Q: What does HSE06 hybrid DFT give for the (110) surface of MgGeN2 (I-42d) (5.0 Å film)?
A: The surface energy per unit area is 1.93 J m⁻².

Q: What does DFT-LDA give for the Sn_Ga defect (next to 8 Ga and 4 Mg) in Al1 Ga6 Mg1 (P4/mmm) (16.7% Sn)?
A: The density of states within about 0.4 eV of the Fermi energy is 0.379 states/eV per atom.

Q: What does HSE06 hybrid DFT give for the Al4 Mn5 Ta1 (101) surface (P4/mmm) (11.7 Å film) (remark: doubtful)?
A: The work function is 3.81 eV.

Q: What does LC-ωPBE give for the neutral V_Cs defect in Cs2 Mn3 Te4 (Ibam) (36-atom cell) (remark: not the ground state)?
A: The total spin moment per cell is 59 Bohr magnetons and the largest local spin magnetic moment μ_spin is 4.662 Bohr magnetons.

Q: What does r2SCAN meta-GGA give for Al7 Co5 Cu2 (P4/mmm)?
A: The density of states within about 0.4 eV of the Fermi energy is 0.379 states/eV per atom.

Task: estimate the r2SCAN+D3(BJ)-ATM result for the Y_Ti defect in In1 N1 Ti3 (Pm-3m) (1 in 24) (remark: doubtful: the moment doesn't fit the electron count, so bands are partly filled on this k-mesh).
Answer: total spin moment per cell 3.3 Bohr magnetons and largest local spin magnetic moment μ_spin 0.325 Bohr magnetons

Q: What does r2SCAN meta-GGA give for Si substituting for Te in Cu2ZnGeTe4 (I-42m) (1 in 16)?
A: The energy of substitution is 1.83 eV.

Q: What does MS-PBEl give for Ti10VSb5 (C2)?
A: The density of states within about 0.4 eV of the Fermi energy is 0.923 states/eV per atom.

Q: What does r2SCAN meta-GGA give for the Cd5 Mg1 Te6 (010) surface (Cm) (20.6 Å film)?
A: The surface energy per unit area is 0.27 J m⁻².

Task: estimate the HSE06 hybrid DFT result for the neutral Vac_Ni defect in Ni1 V1 (P4/nmm) (32-atom cell, Ni-rich) (remark: doubtful: it includes the strain energy of another functional's geometry).
Answer: defect formation energy 1.93 eV

Task: estimate the GGA-PBEsol result for TaNb6C2N5 (P-6m2).
Answer: E_form -1.04 eV per atom

Q: What does r2SCAN meta-GGA give for CsKMoOF5 (Imm2)?
A: The largest local spin magnetic moment μ_spin is 0.896 Bohr magnetons.